Computed values

According to r2SCAN, a neutral Ag vacancy (site 3 of 4) in Pt3Ag2 [P1] (30-atom cell) has a N(E) within ~0.4 eV of E_F of 0.834 states/eV per atom. According to N12, the point defect V_N^0 (next to 6 Ti) in HfTiInN [#164] (32-atom cell) has a N(E) within ~0.4 eV of E_F of 0.561 states/eV per atom.